{"formula": "wurtzite aluminum nitride", "case": "In_i migration, charge state +1", "xc": "HSE06", "remark": "r2SCAN's barrier changed by +0.47 eV from the smaller supercell to the larger, so it may not be converged in the cell's size", "E_m in the (0 0 1) plane [eV]": 0.57}